With HSE06 on r²SCAN geometries, we obtain for thallium-doped R3m InGaZnO<sub>4</sub> with a dopant concentration of 1.4×10²¹ cm⁻³ (11.1% of the zinc sites) (host crystal with unmixed Ga and Zn layers at its undoped r2SCAN lattice constants, regularly spaced neutral dopants, without spin-orbit effects) (remark: not checked against measurements; unreliable, as the coarse k-mesh may polarize the carriers falsely) a spin splitting at the top of the valence band (E<sub>minority</sub> − E<sub>majority</sub>) of 0.019 eV and a conduction band edge spin splitting (minority minus majority) of 0.186 eV.

With HSE06 on r²SCAN geometries, we obtain for AlSb (F-43m) with Sn on 6.25% of the Al sites (1.1×10²¹ cm⁻³) (periodic array of neutral dopants, at the undoped r2SCAN+rVV10 lattice, no spin-orbit coupling) (remark: not checked against measurements; unreliable, as the coarse k-mesh may polarize the carriers falsely; its carriers are neither clearly free nor bound) a spin splitting at the top of the valence band (E<sub>minority</sub> − E<sub>majority</sub>) of 0.017 eV.